formula	theory	In-Si distance (new bond in the first product) [Å]	In-Si Mayer bond order (new bond in the first product)	Hirshfeld charge on the In in the first product [e]	H-F distance (new bond in the second product) [Å]	H-F Mayer bond order (new bond in the second product)
the gas-phase silylation InF3 + SiHCl3 → In(SiCl3)F2 + HF	ωB97X-D3(BJ)	2.51	0.89	0.68	0.93	0.97